WC run on Ga2TeSe, Cd atom occupying a Ga lattice site (CdGa) (next to 1 Ga and 3 Te) in a sheet, x_Cd = 25% finished: calculated energy gap between occupied and unoccupied states = 0.000 eV
HSE03 run on Sn2Si4CGe5 (No. 1) (remark: doubtful: the step to a band edge, which was taken from another method's bands, may not hold here) finished: calculated energy gap between occupied and unoccupied states = 0.000 eV